{"compound": "triclinic Ba8Mn13Pd3O40", "space_group": "P-1", "method": "r²SCAN+U", "energy above the convex hull of competing phases [meV/atom]": 19}
{"compound": "orthorhombic PrNiO3", "method": "r²SCAN", "energy above the convex hull of competing phases [meV/atom]": -110}
{"compound": "monoclinic AcAlCl6", "space_group": "C2", "method": "r²SCAN+rVV10", "energy above the convex hull of competing phases [meV/atom]": 66}
{"compound": "CuMnF5", "space_group": "P-1", "method": "r²SCAN", "energy above the convex hull of competing phases [meV/atom]": 28}
{"compound": "hexagonal ScIrSi", "space_group": "P-62m", "method": "r²SCAN", "energy above the convex hull of competing phases [meV/atom]": 50, "density of states at the Fermi level [per eV per atom]": 0.26}
{"compound": "hexagonal MnIn2GaO6", "space_group": "P-6m2", "method": "r²SCAN", "energy above the convex hull of competing phases [meV/atom]": 24, "density of states at the Fermi level [per eV per atom]": 0.03}
{"compound": "monoclinic RuNbO4", "space_group": "Pc", "method": "r²SCAN", "energy above the convex hull of competing phases [meV/atom]": 14}
{"compound": "VO2", "space_group": "Pca21", "method": "r²SCAN+U", "energy above the convex hull of competing phases [meV/atom]": -15}
{"compound": "UIrPtAlSi", "space_group": "P4/nmm", "method": "r²SCAN", "energy above the convex hull of competing phases [meV/atom]": -41, "density of states at the Fermi level [per eV per atom]": 0.71}
{"compound": "monoclinic Rb2MnTiCl6", "space_group": "C2/m", "method": "r²SCAN+U+rVV10", "energy above the convex hull of competing phases [meV/atom]": -10}
{"compound": "YZr2SbO4", "space_group": "P4/mmm", "method": "r²SCAN", "energy above the convex hull of competing phases [meV/atom]": 58, "density of states at the Fermi level [per eV per atom]": 0.21}
{"compound": "Gd3S5", "space_group": "P1", "method": "GGA-PBE", "energy above the convex hull of competing phases [meV/atom]": 40}
{"compound": "tetragonal Sr2Mn2PdSb4", "space_group": "P4mm", "method": "r²SCAN", "energy above the convex hull of competing phases [meV/atom]": 22}
{"compound": "MnPdAs", "space_group": "P4/nmm", "method": "r²SCAN", "energy above the convex hull of competing phases [meV/atom]": 37, "density of states at the Fermi level [per eV per atom]": 0.29}
{"compound": "Ag3Au3Sb2S6", "space_group": "P1", "method": "r²SCAN+rVV10", "energy above the convex hull of competing phases [meV/atom]": 17}
{"compound": "tetragonal K2Na3Cd5O5F5", "space_group": "P4mm", "method": "r²SCAN", "energy above the convex hull of competing phases [meV/atom]": 62}